| Crystal | Case | Theory | Remark | Binding energy E_b of the carbon 1s level with respect to the vacuum level of the surface without adsorbates (calibrated to one measured line) [eV] |
|---|---|---|---|---|
| amorphous SiO2 with a surface Si-CH3 density of 4.1 nm⁻² | surface C atom (bonded to 3 H, and to B of the adsorbate; 1.2 Å above the adsorbate-free surface's top heavy atom) beside reacted BCl3 (split into CH3BCl2 (with CH3 from the slab, with no bond to the surface) and Cl (on Si)), surface concentration Γ = 0.69 nm⁻² | r2SCAN ΔSCF on r2SCAN+rVV10 geometries | its lab check passed, but had no case like this; one small patch, and a learned potential made the glass; other products may be lower | 289.47 |